DFT results

Mo(C6H6)2 adsorbed on bare Ru(0001), coverage 0.99 per nm², intact by rev-vdW-DF2 (remark: the same calculation in r2SCAN+rVV10 missed its lab check; partly dissociated, with a bond stretched by over 18%; at best metastable, as a reacted form is lower in r2SCAN+rVV10) => adsorption energy (negative if bound) -2.92 eV
clean Cu(111), reaction MoO2Cl2 → MoO2Cl* + Cl* at a full inhibitor layer of butylphosphonic acid (bound by BuPO3H2 → PC4H10O3* + ½ H2; 5.4 per nm²), slab cell with a surface area of 1.48 nm² by rev-vdW-DF2//r2SCAN+rVV10 (remark: not checked against measurements; from a constrained structure, not a true saddle; includes a rearrangement of the surface; the inhibitors move aside, over an unknown barrier; the top may be a constrained point on the way into the layer) => transition-state energy (relative to the separated reactants) 2.06 eV, shift of the transition-state energy by the inhibitor (inhibited less uninhibited surface, each at its best site) 2.82 eV
the reaction CH3OH* + Cl* → CH3O* + HCl* on Rh(111) by RPBE//rev-vdW-DF2 (remark: not checked against measurements) => reaction energy (each species adsorbed separately) 1.33 eV
alpha-Al2O3, Ag substituting for Al, lowest-energy configuration for each charge state by HSE06 (remark: not checked against measurements) => relaxation volume (charge -2, Fermi level at the valence band top) 15.2 Å³, relaxation volume (charge -2, Fermi level at the conduction band bottom) -1.3 Å³, slope of the formation energy with tensile biaxial strain in the (001) plane (charge -2, Fermi level at the valence band top) -615 meV/%, slope of the formation energy with tensile strain under uniaxial stress along [100] (charge -2, Fermi level at the valence band top) -216 meV/%
amorphous SiO2 with 4.1 OH/nm², reaction RuCpEt(CO)2 → Ru(C5H5)Et(CO)* + CO (RuCpEt(CO)2 = dicarbonyl(cyclopentadienyl)(ethyl)ruthenium), surface cell area 1.45 nm², p = 10 Pa by transition-state theory on ωB97M-V//r2SCAN+rVV10 (remark: r2SCAN+rVV10 missed its lab check on sticking probabilities; one patch of a glass that a learned potential made; the slab has a lower form; with estimated vibrations) => log10 of the net rate per site in s⁻¹, ignoring competing reactions (150 °C) -14.2, log10 of the net rate per site in s⁻¹, ignoring competing reactions (250 °C) -11.7, log10 of the net rate per site in s⁻¹, ignoring competing reactions (350 °C) -10.0, log10 of the net rate per site in s⁻¹, ignoring competing reactions (450 °C) -8.7
bare (10-10) surface of wurtzite ZnO, reaction ZnCl2* + DME(g) → ZnCl2(DME)* (DME = 1,2-dimethoxyethane) at a top Zn atom (originally bonded to 3 O), A = 1.34 nm² per surface cell by HSE06-D3(BJ)//r2SCAN+rVV10 (remark: not checked against measurements; a state may be metastable) => reaction energy of the ligand's uptake -1.23 eV
gas-phase reaction [In(OiPr)]2 → 2 In(OiPr) by r2SCAN-D4//PBE0-D3(BJ) (remark: not checked against measurements) => dissociation enthalpy at 298 K 157.6 kJ/mol
aqueous [Hf(H3SiO4)(OH)3(H2O)2] complex, distorted octahedral, singlet, ligand bound by 1 O, protonated at O ×3; ligand, in any protonation state: silicate by B3LYP-D4/C-PCM with no outer waters => bond length from Hf to the ligand's O 2.080 Å, shortest bond length from Hf to hydroxide 2.008 Å, longest bond length from Hf to hydroxide 2.045 Å, shortest bond length from Hf to water 2.317 Å, longest bond length from Hf to water 2.356 Å
a shorted capacitor of polar (Pca21) HfO2 (001) between Mo(110) electrodes, 6 cation planes thick, bcc Mo strained to fit the film, abrupt single-domain model, polarization counted from cubic fluorite by LDA on r2SCAN+rVV10 geometries (remark: the same calculation in r2SCAN+rVV10 missed its lab check; the film is so thin that its interfaces distort its middle; includes any change in the interface's bonding) => change in the electron barrier on polarization switching (pointing away from the electrode minus toward it) -0.19 eV
the reaction CH3CH2C* → CH3CHC* + H* on Mo(110) by harmonic transition-state theory on optB88-vdW//rev-vdW-DF2 (remark: the same calculation in rev-vdW-DF2 missed its lab check on barriers) => log10 of the forward rate constant in s⁻¹ (200 °C) 8.9, log10 of the forward rate constant in s⁻¹ (300 °C) 9.5, log10 of the forward rate constant in s⁻¹ (400 °C) 10.0, log10 of the backward rate constant in s⁻¹ (300 °C, per site at unit coverages) 7.8
gas-phase proton-transfer reaction MoF6 + HCl → MoClF5 + HF by PBE0-D3(BJ)//ωB97X-D3(BJ) (remark: the same calculation in ωB97M-V missed its lab check on transition metals' reaction enthalpies) => reaction enthalpy at 298 K 23.7 kJ/mol
amorphous Ta2O5 with 4.7 OH per nm², reaction O-H* + MoO2Br2 → O-MoOBr2(OH)*, 1.27 nm² cell by rev-vdW-DF2//r2SCAN+rVV10 (remark: r2SCAN+rVV10 missed its lab check on barriers; a higher saddle may lie on the way; includes a surface proton's move; one patch of a glass that a learned potential made; other bonds change too; the slab has a lower form) => activation barrier (from the adsorbed state) 0.16 eV
gas-phase dissociation HCOOMe⁺ → OCH3 + HCO⁺, parent molecule: methyl formate by ωB97M-V//ωB97X-D3(BJ) (remark: not checked against measurements) => dissociation energy at 0 K 1.75 eV
tetragonal Ni3P, cell and coordinates from the r²SCAN meta-GGA by PBEsol + Boltzmann transport with a constant mean free path (remark: not checked against measurements) => transverse orbital magnetoresistance Δρ/ρ (averaged over three axes, with field times mean free path at 100 T nm) 2.2 %, transverse orbital magnetoresistance Δρ/ρ (averaged over three axes, with field times mean free path at 1000 T nm) 58 %, longitudinal orbital magnetoresistance Δρ/ρ (averaged over three axes, with field times mean free path at 100 T nm) 0.94 %, longitudinal orbital magnetoresistance Δρ/ρ (averaged over three axes, with field times mean free path at 1000 T nm) 23 %
gas-phase reaction Ca(NEt2)2 → Ca(NEt2) + NEt2 by a collision-limit estimate on r2SCAN-D4//PBE0-D3(BJ) (remark: not checked against measurements) => log10 of an upper bound on the high-pressure rate constant in s⁻¹ (200 °C) -9.9, log10 of an upper bound on the high-pressure rate constant in s⁻¹ (300 °C) -4.8, log10 of an upper bound on the high-pressure rate constant in s⁻¹ (400 °C) -1.2
the Σ3 (44-5)/(-2-27)[1-10] asymmetric tilt grain boundary in CsCl-type NiAl by r2SCAN => radius of the largest interstitial hole, to the nearest nucleus 2.00 Å
a-InGaZnO4 (cooling rate 270 K/ps), O atom (bonded to 1 In and 2 Ga; 2.66 Å from the defect) at interstitial H (charge -1; as H on metal; nearest metals Zn at 1.6 Å, Zn at 2.0 Å, In at 2.7 Å, Ga at 2.8 Å and Zn at 3.1 Å) by HSE06 on r2SCAN geometries (remark: such values missed their lab check; a learned potential made the glass; usually not the lowest form at this charge; includes a lasting rearrangement of the glass) => quadrupole coupling C_Q of ¹⁷O 5.78 MHz
thermal ALD of Ir on Ir(111) from IrCl(CO)3, then H2O, doses: 10 Pa for 2 s then 100 Pa for 10 s, with 5 s purges by a mean-field microkinetic model on r2SCAN+rVV10//rev-vdW-DF2 (worse than guessing on published processes) (remark: this model missed its lab check; the model has no sink for the precursor's carbon, so any that stays limits growth; near this end, growth that counts as self-limited may still rise with the dose; near this end, growth may be false, as it's under a layer whose volatility is assumed) => lowest temperature of the ALD window (scanned from 50 to 400 °C) 275 °C
2-atom gold nucleus on the surface of monolayer WS2, lowest-energy structure found, unreacted with the surface by HSE06+D3(BJ)//r2SCAN+rVV10 (remark: the same calculation in r2SCAN+rVV10 missed its lab check) => binding energy per atom against isolated adatoms (positive if bound) 0.96 eV, energy to detach one atom as an isolated adatom 1.92 eV, binding energy per atom against free atoms (positive if bound) 1.85 eV
free pair of neutral cobalt and germanium atoms, lowest electronic state found, unrestricted calculation by scalar-relativistic r2SCAN => expectation value of S² (2 Å apart) 1.50
interface between bcc Ta(110) and hcp Ru(0001), most stable of 3 small trial structures, stack order bottom-up, domain matching of 9:11 surface cells, strains within 0.1%, 5° in-plane rotation between close-packed directions, random site exchange of ~50% of atoms between the two interfacial planes by r2SCAN + Landauer transport (remark: this method missed its lab check on sharp joins of pure metals; the mixing is imposed, and needn't be stable; may not be converged) => specific resistance 0.987 fΩ m², mean electron reflection probability (incident from the lower Ta) 62.9 %, mean electron reflection probability (incident from the upper Ru) 62.4 %, Landauer conductance per area 0.6348 ×10¹⁵ S/m²
amorphous In-Ga-O with In:Ga = 2:1, In atom (bonded to 7 O at 2.17 to 2.42 Å), quenched, defect-free, sample ID 2 by r2SCAN with semicore states (remark: such values missed their lab check, which had only other elements; a learned potential made the glass) => quadrupole coupling C_Q of ¹¹⁵In -192 MHz
amorphous In-Ga-O with In:Ga = 1:2, O atom (bonded to 1 In and 2 Ga; 2.82 Å from the defect) at an O vacancy holding one H (charge +1; as H on metal; the missing O was bonded to 1 In and 3 Ga; nearest metals Ga at 2.1 Å, Ga at 2.1 Å, In at 2.2 Å, Ga at 2.4 Å and Ga at 3.2 Å) by LAK on r2SCAN geometries (remark: such values missed their lab check; a learned potential made the glass) => quadrupole coupling C_Q of ¹⁷O 4.66 MHz
Si(111):H (1 H per top Si), etch step (*Si)3Si(NH2) + H2O(g) → (*Si)2Si(NH2)(OH) + *SiH (H2O breaking the Si-Si back bond), 1.15 nm² slab model by HSE06-D3(BJ)//r2SCAN+rVV10 with a CCSD(T) cluster correction (remark: r2SCAN+rVV10 missed its lab check on barriers) => activation barrier (from the adsorbed state) 2.16 eV, transition-state energy (relative to the separated reactants) 1.91 eV, reverse barrier 1.87 eV
amorphous In-Ga-O with In:Ga = 1:1, In atom (with a share of the trapped electrons; neighbours O at 2.11, 2.16, 2.24, 2.25 and 2.28 Å; nearest metal In at 2.91 Å; 2.39 Å from the defect) at an O vacancy holding one H (charge -1; as H on metal; the missing O was bonded to 3 In and 1 Ga; nearest metals In at 2.0 Å, Ga at 2.1 Å, In at 2.2 Å, In at 2.4 Å and Ga at 3.2 Å) by r2SCAN (remark: such values missed their lab check, which had only other elements; a learned potential made the glass; it may ionize in a larger cell; metals trap two of the electrons, and in HSE06 such forms are almost never as stable as charge +1) => quadrupole coupling C_Q of ¹¹⁵In -122 MHz, field-gradient asymmetry η 0.39
rutile SnO2 [P42/mnm], complex of In substituting for Sn and an O vacancy, lowest-energy configuration for each charge state by DD-r2SCAN (remark: not checked against measurements) => relaxation volume (charge +1, Fermi level at the valence band top) 3.9 Å³, relaxation volume (charge +1, Fermi level at the conduction band bottom) 12.5 Å³, slope of the formation energy with tensile biaxial strain in the (001) plane (charge +1, Fermi level at the valence band top) -33 meV/%, slope of the formation energy with tensile strain under uniaxial stress along [100] (charge +1, Fermi level at the valence band top) -7 meV/%
aqueous conversion of [Ni(OH)(H2O)5]²⁺ (octahedral, quartet) to [Ni(OH)(H2O)5]²⁺ (octahedral, doublet) by ωB97M-V/SMD//B3LYP-D4 with no outer waters (remark: not checked against measurements; a ligand is largely a radical, so the oxidation state is only formal) => standard Gibbs energy change at 25 °C 18.7 kJ/mol
a Si dangling bond (backed by two Si and one O) near the interface of SiO2 on Si(001), 1.2 Å into the Si from interface 1, total charge 0, reaction: Si• + H2S → Si-SH + H by r2SCAN+rVV10 (remark: one path at one site in one model; the bonds that change differ from those named; the released atom ends up bonded, not free; not checked against measurements) => energy of the transition state relative to the neutral dangling bond alone and H2S in the gas 0.01 eV, energy of the final state relative to the neutral dangling bond alone and H2S in the gas -1.02 eV
wet-etch step in which HF and H3O⁺ in water jointly break the B-O bond of the B2O3 cluster model B(OH)2-OB(OH)2, microsolvated by 3 additional H2O, c(preassociated etchant) = 1 mol/L, competing associative path, not the lowest path found by ωB97M-V/SMD//B3LYP-D4 (remark: this method missed its lab check) => Gibbs energy barrier at 25 °C (largest rise from the reactants or any minimum reached first) 50.6 kJ/mol
the gas-phase dissociative electron attachment e⁻ + CoCp(C2H4)2 → Co(C2H4)2⁻ + Cp by r2SCAN-D4//ωB97X-D3(BJ) (remark: not checked against measurements; the double hybrid and the other functionals disagree) => thermochemical threshold energy at 0 K 2.60 eV
gaseous HfCp2Cl⁻, singlet, anion of: chlorobis(cyclopentadienyl)hafnium by ωB97X-D3(BJ) => zero-point energy 4.557 eV
gaseous Zn(NEtMe), name: (ethylmethylamido)zinc by r2SCAN-D4//ωB97X-D3(BJ) (remark: not checked against measurements; the ion is at best metastable) => adiabatic ionization energy 7.06 eV